Computed values

Compound  System  Theory  Remark  Result
amorphous InGaZnO4  O atom (of a hydroxyl; neighbours Ga at 1.90 Å (which has 4 O), In at 2.29 Å (5 O); H at 0.985 Å; 0.98 Å from the defect) at interstitial H (charge +1; as a hydroxyl; nearest metals Ga at 2.4 Å, Zn at 2.5 Å, In at 2.7 Å, Ga at 2.8 Å and In at 3.1 Å)  LAK on r2SCAN geometries  such values missed their lab check; a learned potential made the glass  nuclear quadrupole coupling constant C_Q of ¹⁷O 5.85 MHz; EFG asymmetry parameter η 0.64
amorphous In-Zn oxide (In:Zn = 2:1)  O atom (bonded to 3 In and 1 Zn; 3.73 Å from the defect) at an O vacancy holding one H (charge +1; as H on metal; the missing O was bonded to 3 In; nearest metals In at 2.0 Å, In at 2.1 Å, In at 2.8 Å, In at 3.3 Å and In at 3.7 Å)  LAK on r2SCAN geometries  such values missed their lab check; a learned potential made the glass  nuclear quadrupole coupling constant C_Q of ¹⁷O 2.31 MHz
amorphous In-Ga-Zn oxide (In:Ga:Zn = 1:3:2)  O atom (bonded to 1 In, 1 Ga and 2 Zn; 3.06 Å from the defect) at interstitial H (charge -1; as H on metal; nearest metals Zn at 1.6 Å, Ga at 1.8 Å, Zn at 2.8 Å, Zn at 2.9 Å and Ga at 2.9 Å)  HSE06 on r2SCAN geometries  such values missed their lab check; a learned potential made the glass; usually not the lowest form at this charge  nuclear quadrupole coupling constant C_Q of ¹⁷O -1.52 MHz
amorphous indium gallium zinc oxide with an atomic ratio of In:Ga:Zn = 2:1:1  O atom (bonded to 1 In and 2 Ga; 3.49 Å from the defect) at an O vacancy (charge +2; the missing O was bonded to 1 In and 2 Ga; nearest metals In at 2.1 Å, Ga at 2.6 Å, Ga at 2.7 Å, Zn at 3.2 Å and In at 3.3 Å)  HSE06 on r2SCAN geometries  such values missed their lab check; a learned potential made the glass  nuclear quadrupole coupling constant C_Q of ¹⁷O 4.55 MHz
amorphous ternary oxide containing indium and zinc in a mole ratio of 1 to 3  O atom (bonded to 4 Zn; 3.14 Å from the defect) at interstitial H (charge -1; as a hydroxyl; nearest metals Zn at 2.3 Å, Zn at 2.4 Å, Zn at 2.5 Å, Zn at 2.7 Å and Zn at 2.9 Å)  LAK on r2SCAN geometries  such values missed their lab check; a learned potential made the glass; it may ionize in a larger cell; metals trap two of the electrons, and in HSE06 such forms are almost never as stable as charge +1; includes a lasting rearrangement of the glass  nuclear quadrupole coupling constant C_Q of ¹⁷O -3.10 MHz
amorphous indium gallium zinc oxide with an atomic ratio of In:Ga:Zn = 1:3:6  O atom (bonded to 1 In, 1 Ga and 2 Zn; 3.38 Å from the defect) at interstitial H (charge +1; as a hydroxyl; nearest metals Ga at 2.4 Å, In at 2.6 Å, In at 2.6 Å, Zn at 2.7 Å and Zn at 2.9 Å)  HSE06 on r2SCAN geometries  such values missed their lab check; a learned potential made the glass; the sign means little, as η is near 1  nuclear quadrupole coupling constant C_Q of ¹⁷O -3.63 MHz
amorphous indium gallium zinc oxide with an atomic ratio of In:Ga:Zn = 3:1:2  O atom (bonded to 3 In; 3.55 Å from the defect) at an O vacancy (charge 0; the missing O was bonded to 2 In and 1 Ga; nearest metals In at 1.7 Å, In at 2.3 Å, Ga at 2.4 Å, Ga at 3.1 Å and Zn at 3.5 Å)  LAK on r2SCAN geometries  such values missed their lab check; a learned potential made the glass; it may ionize in a larger cell  nuclear quadrupole coupling constant C_Q of ¹⁷O 5.50 MHz
amorphous indium gallium zinc oxide with an atomic ratio of In:Ga:Zn = 4:2:3  O atom (bonded to 1 In and 2 Zn; 3.00 Å from the defect) at interstitial H (charge -1; as a hydroxyl; nearest metals In at 2.6 Å, In at 2.7 Å, In at 3.0 Å, Zn at 3.0 Å and In at 3.2 Å)  HSE06 on r2SCAN geometries  such values missed their lab check; a learned potential made the glass; metals trap two of the electrons, and in HSE06 such forms are almost never as stable as charge +1  nuclear quadrupole coupling constant C_Q of ¹⁷O 4.35 MHz